Relaxed structures from a DFT study of these cases:
- an O dangling bond (backed by two Hf) with F in place of the O near the interface of amorphous HfO2 on monolayer MoS2
- an O dangling bond (backed by two Hf) near the interface of amorphous HfO2 on monolayer MoS2

They can include metastable forms and reference structures, such as a clean host or a free molecule. Learned potentials proposed many of the starting structures, and made any amorphous part.

A periodic cell (FH7Hf46Mo16O95S32), relaxed in r2SCAN+rVV10:
197
Lattice="12.6898 0 0 0 10.9897 0 0 0 19.6023" pbc="T T T"
S 1.393 1.382 1.549
S 7.71 1.385 1.513
S 10.916 1.389 1.54
S 6.125 4.129 1.534
S 9.328 4.117 1.525
S 12.508 4.117 1.534
S 1.401 6.872 1.532
S 7.716 6.875 1.511
S 10.915 6.86 1.491
S 2.987 9.639 1.541
S 9.324 9.646 1.518
S 12.517 9.631 1.5
S 4.54 1.39 1.555
S 2.968 4.127 1.577
S 4.533 6.894 1.572
S 6.13 9.637 1.556
Mo 10.925 8.696 3.04
Mo 2.965 0.469 3.117
Mo 6.138 0.474 3.102
Mo 9.306 0.477 3.071
Mo 12.492 0.453 3.09
Mo 1.384 3.207 3.123
Mo 4.559 3.215 3.119
Mo 7.727 3.219 3.071
Mo 10.911 3.221 3.095
Mo 2.97 5.962 3.121
Mo 6.144 5.965 3.088
Mo 9.319 5.966 3.058
Mo 12.493 5.96 3.075
Mo 1.396 8.706 3.078
Mo 4.558 8.718 3.116
Mo 7.726 8.706 3.069
S 7.728 1.396 4.641
S 10.878 1.375 4.64
S 6.163 4.139 4.648
S 9.312 4.146 4.633
S 7.743 6.883 4.626
S 10.895 6.879 4.612
S 9.335 9.599 4.578
S 12.494 9.594 4.612
S 1.357 1.362 4.66
S 4.557 1.382 4.675
S 2.979 4.131 4.687
S 12.482 4.15 4.654
S 1.376 6.882 4.655
S 4.573 6.879 4.667
S 2.962 9.617 4.665
S 6.162 9.626 4.663
H 9.049 10.087 6.681
H 8.999 3.406 7.147
O 2.47 2.057 7.22
O 12.027 2.586 7.33
F 12.137 7.552 7.334
O 11.878 10.676 7.258
O 9.127 10.782 7.346
H 6.255 5.424 7.419
Hf 10.693 1.2 7.543
O 6.665 6.298 7.54
O 1.547 4.779 7.591
O 3.599 6.626 7.623
O 5.287 3.876 7.782
O 4.27 9.801 7.811
O 8.923 2.809 7.912
O 1.864 9.787 7.952
Hf 3.066 0.525 8.309
O 5.135 1.092 8.253
Hf 1.006 2.863 8.326
Hf 3.555 4.731 8.261
O 10.97 5.002 8.331
Hf 12.62 9.29 8.391
O 7.533 8.972 8.472
Hf 6.557 2.589 8.646
Hf 0.052 5.821 8.551
Hf 3.213 8.229 8.625
Hf 5.947 10.209 8.836
O 1.251 7.519 9.052
O 7.471 0.67 9.235
Hf 7.168 7.04 9.247
O 1.008 1.122 9.284
O 10.445 0.707 9.439
O 9.07 6.421 9.433
O 10.684 8.828 9.385
Hf 9.076 10.05 9.394
O 7.441 4.396 9.546
O 2.926 3.21 9.576
Hf 9.573 4.395 9.603
O 5.263 8.09 9.561
O 0.529 4.285 9.861
O 3.683 5.548 10.15
O 3.133 0.185 10.311
O 0.401 9.718 10.333
O 12.159 6.552 10.435
O 5.918 2.534 10.512
O 11.098 3.186 10.57
O 3.021 8.296 10.75
O 8.419 8.539 10.842
O 5.755 10.575 10.769
Hf 10.183 7.345 10.934
O 8.532 2.651 11.001
O 6.466 6.223 11.084
Hf 1.133 0.529 11.178
Hf 0.839 7.952 11.165
Hf 10.284 1.565 11.316
Hf 4.588 6.978 11.285
O 8.851 10.928 11.305
Hf 7.078 1.06 11.415
Hf 2.931 3.993 11.444
O 10.231 5.333 11.377
Hf 6.82 4.159 11.546
Hf 12.172 4.673 11.627
Hf 4.004 10.192 11.85
O 1.488 5.412 11.951
O 1.762 2.305 12.08
O 11.612 8.272 12.121
O 12.022 0.759 12.196
O 4.865 4.242 12.28
O 5.205 8.606 12.478
O 2.032 10.237 12.471
Hf 8.24 9.297 12.756
O 6.838 2.429 13.03
O 8.173 4.678 13.023
O 9.259 7.392 12.982
O 1.485 7.88 13.02
O 4.504 0.623 13.051
O 3.734 6.548 13.124
O 7.106 10.875 13.169
O 9.785 1.691 13.296
O 12.284 3.575 13.358
O 9.933 9.833 13.52
O 12.173 6.148 13.628
O 2.768 4.02 13.678
Hf 1.772 6.071 13.976
Hf 11.162 0.356 14.136
Hf 1.304 2.594 14.132
Hf 11.041 7.939 14.056
O 6.004 5.957 14.184
Hf 8.517 3.018 14.277
Hf 5.008 7.75 14.326
Hf 5.88 0.888 14.442
Hf 4.628 4.467 14.441
Hf 8.038 6.288 14.384
O 7.169 8.319 14.384
Hf 1.585 9.451 14.372
O 12.236 9.585 14.55
O 1.689 0.539 14.655
O 3.541 9.104 14.826
O 4.774 2.504 15.13
O 9.979 6.167 15.123
Hf 11.551 4.78 15.157
O 12.428 1.761 15.342
O 0.921 4.565 15.31
O 1.357 7.533 15.366
O 7.507 1.79 15.533
O 10.17 3.272 15.455
O 7.792 4.53 15.503
O 3.425 5.834 15.463
O 5.694 10.305 15.663
O 10.166 0.538 15.809
O 9.901 8.715 15.871
O 2.246 2.594 16.099
O 11.972 6.569 16.377
O 5.231 7.803 16.353
O 7.836 6.931 16.465
O 5.272 4.508 16.594
Hf 7.071 8.896 16.581
O 1.625 9.677 16.633
Hf 1.261 0.72 16.706
Hf 3.883 9.517 16.838
Hf 11.207 2.095 17.033
Hf 4.216 2.461 17.092
O 11.816 4.099 17.148
Hf 10.154 7.113 17.097
Hf 0.807 7.736 17.231
O 8.062 10.533 17.161
O 3.325 0.531 17.289
Hf 1.208 3.989 17.281
Hf 7.186 5.074 17.322
O 12.057 0.124 17.402
Hf 3.789 5.995 17.436
Hf 10.242 10.187 17.353
Hf 7.73 1.557 17.503
O 1.606 5.931 17.832
O 3.052 7.919 17.792
O 5.784 1.576 17.916
O 11.587 8.464 17.925
O 0.525 2.218 18.003
O 3.23 4.005 18.041
O 7.814 3.441 18.138
O 5.639 9.431 18.137
O 9.732 1.28 18.191
O 9.156 5.662 18.219
O 8.928 8.507 18.241
O 5.658 6.104 18.503
H 5.835 10.293 18.536
H 9.53 4.877 18.636
H 5.818 6.915 19.002
H 8.8 8.331 19.179

A periodic cell (FH7Hf46Mo16O95S32), relaxed in HSE06+D3(BJ):
197
Lattice="12.6898 0 0 0 10.9897 0 0 0 19.6023" pbc="T T T"
S 7.656 1.366 1.546
S 10.852 6.847 1.527
S 7.66 6.861 1.542
S 12.448 9.615 1.531
S 1.327 1.362 1.568
S 4.483 1.369 1.57
S 10.852 1.372 1.574
S 2.905 4.105 1.586
S 6.07 4.11 1.556
S 9.268 4.104 1.556
S 12.441 4.101 1.558
S 1.335 6.854 1.551
S 4.477 6.874 1.585
S 2.923 9.62 1.558
S 6.072 9.616 1.575
S 9.258 9.625 1.562
Mo 12.433 0.437 3.099
Mo 2.905 0.451 3.112
Mo 6.077 0.454 3.102
Mo 9.245 0.459 3.088
Mo 1.323 3.19 3.118
Mo 4.497 3.196 3.11
Mo 7.667 3.201 3.08
Mo 10.85 3.206 3.104
Mo 2.909 5.942 3.109
Mo 6.083 5.946 3.09
Mo 9.258 5.949 3.071
Mo 12.432 5.943 3.08
Mo 1.333 8.689 3.078
Mo 4.496 8.699 3.111
Mo 7.661 8.687 3.083
Mo 10.863 8.68 3.058
S 1.306 1.348 4.641
S 4.495 1.365 4.648
S 7.661 1.377 4.628
S 10.825 1.361 4.629
S 6.094 4.119 4.627
S 9.25 4.128 4.622
S 12.429 4.133 4.636
S 1.321 6.863 4.63
S 4.505 6.859 4.639
S 7.676 6.862 4.617
S 10.839 6.86 4.606
S 2.901 9.601 4.639
S 6.091 9.608 4.644
S 9.268 9.581 4.577
S 12.439 9.578 4.601
S 2.918 4.113 4.654
H 9.073 10.108 6.676
H 9.017 3.417 7.137
O 2.472 2.058 7.218
O 12.039 2.594 7.333
F 12.155 7.57 7.326
O 11.889 10.689 7.257
O 9.145 10.792 7.347
H 6.273 5.443 7.448
Hf 10.708 1.212 7.542
O 1.564 4.794 7.603
O 6.697 6.308 7.557
O 3.604 6.641 7.647
O 5.299 3.902 7.805
O 4.278 9.822 7.821
O 8.945 2.826 7.9
O 1.874 9.803 7.949
Hf 3.07 0.539 8.31
O 5.146 1.109 8.255
Hf 1.021 2.88 8.322
Hf 3.569 4.752 8.287
O 10.979 5.037 8.331
Hf 12.63 9.308 8.39
O 7.541 9.001 8.485
Hf 0.063 5.838 8.556
Hf 3.218 8.254 8.624
Hf 6.565 2.608 8.657
Hf 5.955 10.238 8.839
O 1.252 7.546 9.053
O 7.48 0.687 9.24
O 1.037 1.145 9.292
Hf 7.183 7.073 9.253
O 10.453 0.722 9.437
O 9.073 6.432 9.449
O 10.697 8.84 9.384
Hf 9.093 10.066 9.395
O 2.924 3.237 9.585
O 7.471 4.38 9.559
Hf 9.596 4.414 9.603
O 5.275 8.107 9.562
O 0.514 4.297 9.849
O 3.707 5.545 10.178
O 3.148 0.192 10.314
O 0.413 9.741 10.331
O 12.188 6.567 10.444
O 5.939 2.546 10.523
O 11.097 3.203 10.581
O 3.035 8.303 10.738
O 8.447 8.554 10.847
O 5.77 10.587 10.771
Hf 10.206 7.357 10.931
O 8.545 2.651 11.025
O 6.471 6.227 11.068
Hf 1.157 0.543 11.18
Hf 0.853 7.981 11.165
Hf 10.297 1.576 11.318
Hf 4.602 7 11.28
O 8.867 10.939 11.304
Hf 7.096 1.071 11.421
O 10.257 5.352 11.372
Hf 2.968 3.993 11.468
Hf 6.843 4.165 11.556
Hf 12.193 4.684 11.628
Hf 4.026 10.214 11.855
O 1.51 5.389 11.96
O 1.796 2.308 12.092
O 11.631 8.281 12.116
O 12.041 0.778 12.19
O 4.899 4.234 12.303
O 5.201 8.615 12.482
O 2.052 10.242 12.466
Hf 8.271 9.313 12.759
O 4.538 0.642 13.046
O 6.868 2.434 13.04
O 8.19 4.692 13.036
O 9.281 7.411 12.986
O 1.515 7.881 13.012
O 3.765 6.543 13.123
O 7.127 10.881 13.166
O 9.813 1.704 13.297
O 12.314 3.592 13.358
O 9.96 9.846 13.52
O 12.199 6.163 13.64
O 2.797 4.027 13.686
Hf 1.793 6.077 13.972
Hf 11.063 7.959 14.048
Hf 11.192 0.37 14.128
Hf 1.327 2.607 14.134
O 6.032 5.972 14.194
Hf 8.548 3.033 14.28
Hf 5.025 7.754 14.323
Hf 5.91 0.909 14.437
Hf 4.653 4.485 14.447
Hf 8.066 6.304 14.398
O 7.189 8.33 14.382
Hf 1.608 9.455 14.368
O 12.265 9.602 14.523
O 1.705 0.542 14.654
O 3.562 9.109 14.824
O 4.805 2.517 15.139
O 10.014 6.196 15.129
Hf 11.581 4.797 15.163
O 12.455 1.769 15.336
O 0.949 4.567 15.309
O 10.201 3.291 15.446
O 1.357 7.543 15.356
O 7.537 1.804 15.533
O 7.829 4.553 15.511
O 3.449 5.851 15.461
O 5.715 10.321 15.655
O 10.201 0.548 15.803
O 9.976 8.722 15.871
O 2.27 2.595 16.096
O 12.005 6.537 16.424
O 5.246 7.826 16.351
O 7.859 6.963 16.476
O 5.297 4.531 16.591
Hf 7.068 8.923 16.574
O 1.655 9.681 16.625
Hf 1.29 0.725 16.7
Hf 3.896 9.517 16.834
Hf 11.24 2.095 17.025
Hf 4.241 2.458 17.093
O 11.85 4.083 17.144
Hf 10.199 7.13 17.109
Hf 0.842 7.73 17.231
O 8.091 10.533 17.155
O 3.346 0.537 17.288
Hf 1.235 3.987 17.278
Hf 7.215 5.09 17.326
Hf 10.279 10.198 17.34
O 12.086 0.136 17.399
Hf 3.811 5.992 17.437
Hf 7.759 1.564 17.5
O 1.647 5.924 17.836
O 3.068 7.92 17.788
O 5.813 1.578 17.913
O 11.647 8.468 17.922
O 0.56 2.217 17.997
O 3.258 4.001 18.032
O 7.829 3.448 18.129
O 5.649 9.47 18.13
O 9.757 1.286 18.177
O 9.183 5.672 18.217
O 9.02 8.536 18.262
O 5.674 6.096 18.513
H 5.83 10.345 18.492
H 9.552 4.889 18.631
H 5.833 6.863 19.067
H 8.929 8.42 19.209
